Calculated properties

Crystal & System & Functional & Remark & Result \\
\hline
a-InGaO (In:Ga = 1:2) & Ga atom (neighbours O at 1.85, 1.93, 1.97 and 1.98 Å; nearest metal Ga at 2.68 Å; 2.09 Å from the defect) at an O vacancy holding one H (charge 0; as H on metal; the missing O was bonded to 4 Ga; nearest metals Ga at 1.7 Å, Ga at 2.0 Å, Ga at 2.1 Å, Ga at 2.1 Å and Ga at 3.3 Å) & HSE06 on r2SCAN geometries & a learned potential made the glass; this form is never the stable one in HSE06 & net s spin on the atom (in its PAW sphere) 0.044 electrons; net p spin on the atom (in its PAW sphere) 0.061 electrons; net d spin on the atom (in its PAW sphere) 0.020 electrons \\
amorphous indium gallium zinc oxide with an atomic ratio of In:Ga:Zn = 2:3:1 & H atom (neighbours Ga at 1.65 Å (which has 4 O), In at 2.29 Å (5 O); nearest O at 2.63 and 2.63 Å) at an O vacancy holding one H (charge 0; as H on metal; the missing O was bonded to 2 In and 2 Ga; nearest metals Ga at 2.0 Å, Ga at 2.0 Å, In at 2.5 Å, In at 2.5 Å and In at 3.5 Å) & LAK on r2SCAN geometries & a learned potential made the glass; this form is never the stable one in HSE06 & net s spin on the atom (in its PAW sphere) 0.023 electrons \\
amorphous InGaZnO4 of low density (4.75 g/cm³) & O atom (neighbours In at 2.05 Å (which has 3 O), In at 2.05 Å (5 O), In at 2.08 Å (4 O); 4.12 Å from the defect) at an O vacancy holding one H (charge 0; as H on metal; the missing O was bonded to 2 In and 1 Zn; nearest metals In at 2.1 Å, Zn at 2.5 Å, In at 2.5 Å, Zn at 2.6 Å and Zn at 3.7 Å) & HSE06 on r2SCAN geometries & a learned potential made the glass; this form is never the stable one in HSE06 & net s spin on the atom (in its PAW sphere) 0.007 electrons; net p spin on the atom (in its PAW sphere) 0.060 electrons \\
amorphous indium gallium zinc oxide with an atomic ratio of In:Ga:Zn = 5:1:6 & Zn atom (neighbours O at 1.90, 1.93 and 1.94 Å; nearest metal In at 2.75 Å; 1.9 Å from the defect) at an O vacancy holding one H (charge 0; as H on metal; the missing O was bonded to 2 In and 2 Zn; nearest metals Zn at 1.9 Å, In at 2.0 Å, In at 2.0 Å, Zn at 2.3 Å and Zn at 3.1 Å) & r²SCAN & a learned potential made the glass; it may ionize in a larger cell; this form is never the stable one in HSE06 & net s spin on the atom (in its PAW sphere) 0.032 electrons; net p spin on the atom (in its PAW sphere) 0.045 electrons; net d spin on the atom (in its PAW sphere) 0.009 electrons \\
amorphous indium gallium zinc oxide with an atomic ratio of In:Ga:Zn = 1:2:1 & In atom (neighbours O at 2.05, 2.07, 2.07 and 2.14 Å; nearest metal Zn at 3.00 Å; 3.61 Å from the defect) at an O vacancy holding one H (charge 0; as H on metal; the missing O was bonded to 1 In and 2 Ga; nearest metals Ga at 1.8 Å, Ga at 2.3 Å, Ga at 3.1 Å, In at 3.4 Å and Ga at 3.5 Å) & HSE06 on r2SCAN geometries & a learned potential made the glass; this form is never the stable one in HSE06 & net s spin on the atom (in its PAW sphere) 0.001 electrons; net p spin on the atom (in its PAW sphere) 0.000 electrons; net d spin on the atom (in its PAW sphere) 0.000 electrons \\
amorphous indium gallium zinc oxide with an atomic ratio of In:Ga:Zn = 1:1:2 & H atom (neighbours Ga at 1.90 Å (which has 4 O), Zn at 2.02 Å (4 O), In at 2.05 Å (3 O); nearest O at 2.50 and 2.64 Å) at an O vacancy holding one H (charge 0; as H on metal; the missing O was bonded to 1 In, 1 Ga and 2 Zn; nearest metals In at 1.6 Å, Zn at 2.3 Å, Zn at 2.4 Å, Ga at 2.4 Å and Ga at 3.5 Å) & r²SCAN & a learned potential made the glass; this form is never the stable one in HSE06 & net s spin on the atom (in its PAW sphere) 0.056 electrons \\
amorphous indium gallium zinc oxide with an atomic ratio of In:Ga:Zn = 1:4:1 & Ga atom (neighbours O at 1.88, 1.90 and 1.90 Å; nearest metal Ga at 2.66 Å; 1.44 Å from the defect) at an O vacancy with one H 3.0 Å away (charge 0; as a hydroxyl; the missing O was bonded to 1 In and 2 Ga; the metals nearest to the vacant site are Ga at 1.4 Å, In at 1.7 Å, Ga at 1.7 Å, Ga at 3.3 Å and Ga at 3.4 Å) & r²SCAN & a learned potential made the glass; it may ionize in a larger cell & net s spin on the atom (in its PAW sphere) -0.009 electrons; net p spin on the atom (in its PAW sphere) 0.013 electrons; net d spin on the atom (in its PAW sphere) 0.018 electrons \\
amorphous indium gallium zinc oxide with an atomic ratio of In:Ga:Zn = 1:1:4 & In atom (neighbours O at 2.04, 2.06, 2.08 and 2.08 Å; nearest metal Zn at 3.10 Å; 4.53 Å from the defect) at an O vacancy holding one H (charge 0; as H on metal; the missing O was bonded to 1 Ga and 2 Zn; nearest metals Ga at 1.9 Å, Zn at 2.0 Å, Zn at 2.3 Å, In at 2.8 Å and Zn at 3.5 Å) & r²SCAN & a learned potential made the glass; it may ionize in a larger cell; this form is never the stable one in HSE06 & net s spin on the atom (in its PAW sphere) 0.002 electrons; net p spin on the atom (in its PAW sphere) -0.002 electrons; net d spin on the atom (in its PAW sphere) 0.000 electrons \\